DFT results

Crystal & Case & Theory & Remark & Result \\
\hline
amorphous SiO2 surface with an OH density of 4.1 nm⁻² & tricarbonyl(cycloheptatriene)molybdenum adsorbed on a full inhibitor layer of bis(dimethylamino)dimethylsilane (bound by SiMe2(NMe2)2 + H* → SiC4H12N* + C2H7N; 2.1 per nm²), less one molecule per cell,, surface cell area 1.45 nm² & transition-state theory on HSE06-D3(BJ)//r²SCAN+rVV10 & not checked against measurements; one patch of a glass that a learned potential made; the reference layer relaxed to a lower form; the slab has a lower form; with estimated vibrations & activation energy of non-dissociative desorption at 250 °C (Arrhenius) 0.75 eV; base-10 logarithm of the rate constant for desorption of the intact molecule in s⁻¹ at 150 °C 9.0; base-10 logarithm of the rate constant for desorption of the intact molecule in s⁻¹ at 250 °C 10.7; base-10 logarithm of the rate constant for desorption of the intact molecule in s⁻¹ at 350 °C 11.9 \\
amorphous Si3N4 with surface densities of 4.3 NH2 and 4.3 NH per nm² & ZrCl4 adsorbed, surface cell area 1.16 nm² & transition-state theory on HSE06-D3(BJ)//r²SCAN+rVV10 & not checked against measurements; one patch of a glass that a learned potential made; the slab has a lower form & activation energy of non-dissociative desorption at 250 °C (Arrhenius) 2.24 eV; base-10 logarithm of the rate constant for desorption of the intact molecule in s⁻¹ at 150 °C -8.9; base-10 logarithm of the rate constant for desorption of the intact molecule in s⁻¹ at 250 °C -3.8; base-10 logarithm of the rate constant for desorption of the intact molecule in s⁻¹ at 350 °C -0.3; base-10 logarithm of the rate constant for desorption of the intact molecule in s⁻¹ at 450 °C 2.1 \\
clean ruthenium (0001) surface & HfCl4 adsorbed on a full inhibitor layer of 1,2,4-triazole (bound by triazole → C2H3N3*; 3.8 per nm²), surface cell area 1.57 nm² & transition-state theory on r²SCAN+rVV10 & not checked against measurements; with estimated vibrations & activation energy of non-dissociative desorption at 250 °C (Arrhenius) 2.61 eV; lg(A/s⁻¹) for desorption of the undissociated molecule, T = 250 °C 17.6; base-10 logarithm of the rate constant for desorption of the intact molecule in s⁻¹ at 150 °C -13.6; base-10 logarithm of the rate constant for desorption of the intact molecule in s⁻¹ at 250 °C -7.6; base-10 logarithm of the rate constant for desorption of the intact molecule in s⁻¹ at 350 °C -3.6 \\